Simulation summary

Task: estimate the WC result for orthorhombic AsCoPdSb (space group #25) (biaxial ε∥ = -1.2%, (001) plane).
Answer: density of states within about 0.2 eV of the Fermi energy 0.588 states/eV per atom

Task: estimate the DFT-PBE result for tetragonal MnZn3 (space group #123) (ε_biax = +2.25% in the (100) plane, all other strains zero).
Answer: density of states within about 0.4 eV of the Fermi energy 0.455 states/eV per atom, largest atomic spin magnetic moment 2.922 μ_B and mean biaxial stress (tension positive) 4.583 GPa
In the lab, unstrained MnZn3 (α) shows an ordered moment of 2.5 μB (for Mn, neutron diffraction).

Task: estimate the DFT (LDA) result for Sn2ZrTiO4S2 (space group I4mm).
Answer: K0 97 GPa

Q: What does DFT-PBEsol give for chalcopyrite As2BeSn (uniaxially strained by -0.5% along [110]) (remark: without LO-TO splitting)?
A: The highest optical phonon frequency at Γ is 535 cm⁻¹.

Task: estimate the DFT-PBEsol result for rhombohedral Al3Fe3O4Se4 (space group #160).
Answer: computed band gap 0.00 eV

Task: estimate the PET-OMat-S (machine-learned potential) result for rhombohedral CdPb3Te4 (space group #166).
Answer: volume 33.7 Å³/atom

Q: What does PBE0@PBE give for tetragonal ordered Ba0.5Sr0.5ZrO3 (space group #123) (biaxial ε∥ = +0.75%, (001) plane)?
A: The computed min. direct gap is 6.052 eV.

Q: What does DFT-PBEsol give for FeCl3 (space group Pm-3m) (at 4 GPa)?
A: The magnetic moment is 0.00 μ_B/atom.

Q: What does rev-vdW-DF2 give for orthorhombic ordered NiGe0.5Si0.5 (space group #26)?
A: The volume is 13.0 Å³/atom.

Task: estimate the DFT-PBE result for rhombohedral Cd2S6SeZn5 (space group #160).
Answer: E_form -0.71 eV atom⁻¹

Q: What does r²SCAN+D3(BJ) give for trigonal SSe3SnZr (space group #156) (biaxial ε∥ = -2.4%, (0001) plane)?
A: The hole conductivity effective mass (directional harmonic mean) is 0.493 m₀, the E_strain is 14.11 meV atom⁻¹ and the mean biaxial stress (tension positive) is -3.843 GPa.

Q: What does DFT-PBE give for a sheet of SnIn2Te4 (on the lattice of SnSc2Te4)?
A: The density of states within about 0.2 eV of the Fermi energy is 0.259 states/eV per atom.

Q: What does DFT-r2SCAN give for orthorhombic Ag5CuSn2 (space group #25) (uniaxially strained by +3% along [100]) (remark: doubtful)?
A: The E_strain is 3.312 meV atom⁻¹.

Q: What does DFT-r2SCAN give for tetragonal AlBiLa2O6 (space group #123)?
A: The E_form is -2.64 eV atom⁻¹.

Q: What does DFT-PBEsol give for tetragonal LaNaO4Ti (space group #107) (remark: doubtful)?
A: The electron effective mass is 0.69 m₀.

Task: estimate the PET-MAD-S 1.6 (machine-learned potential) result for trigonal CdHgTe3Zn (space group #156).
Answer: K0 41 GPa